- a free-standing (100) film of 6 cation layers cut from non-polar orthorhombic (Pbcn) Hf0.5Zr0.5O2, indexed on a 4.9 × 5.7 × 5.2 Å cell, Hf and Zr in alternate planes, with 1 × (O replaced by 2 F) on each face per 30 Å² cell: r²SCAN+rVV10 (remark: not checked against measurements) surface energy (mean of both faces, relative to the crystal and free HF and H2O at 0 K) 0.61 J/m2, energy relative to the bulk monoclinic (P21/c) phase and free HF and H2O at 0 K 321.6 meV per cation, energy of the crystal that it was cut from relative to the bulk monoclinic (P21/c) phase 131.9 meV per cation, magnitude of the difference between its faces' vacuum levels 0.00 eV
- isolated slab of 4 cation layers cleaved from bulk rutile GeO₂ (P42/mnm) along the (110) plane, 2×1 surface cell, 36 Å², top and bottom faces each with 1 substitutions of 2 Cl for one O: r²SCAN+rVV10 (remark: not checked against measurements) surface energy (mean of both faces, relative to the crystal and free HCl and H2O at 0 K) 0.83 J/m2, energy relative to the bulk rutile (P42/mnm) phase and free HCl and H2O at 0 K 231.9 meV per cation, energy change from the bare film (per O replaced by 2 Cl, taking up HCl and giving off H2O, negative if favorable) -1.325 eV, magnitude of the difference between its faces' vacuum levels 0.00 eV, change in ionisation energy from the bare film (from the bulk band edge, mean of both faces) -0.10 eV
- a free-standing (110) film of 6 cation layers cut from tetragonal (P42/nmc) HfO2, indexed on a 3.6 × 3.6 × 5.2 Å cell, with 1 NH3 taken up on each face per 26 Å² cell: HSE06 on r²SCAN+rVV10 geometries (remark: not checked against measurements; it may have no barrier to the lower form; only metastable) surface energy (mean of both faces, relative to the crystal and free NH3 at 0 K) 1.21 J/m2, energy relative to the bulk monoclinic (P21/c) phase and free NH3 at 0 K 481.6 meV per cation
- Ni (space group No. 225), (7 0 1) facet, off-cut from (100), not reconstructed: RPBE on rescaled PBEsol geometries (remark: not checked against measurements) surface energy 2.05 J/m2; vs observed: Ni (Fm-3m): mean surface energy = 2.385 J/m² (high temperature, printed temperature unit doubtful)